Simulation summary

compound & space group & theory & remark & mixing enthalpy with respect to F-43m SnC and F-43m SnGe [meV atom⁻¹] \\
\hline
Sn4GeC3 & P-43m, no. 215 & PBEsol & - & 217.3 \\
Sn2GeC & P-4m2 & AM05 & doubtful: it includes the strain energy of another functional's geometry & 239.8 \\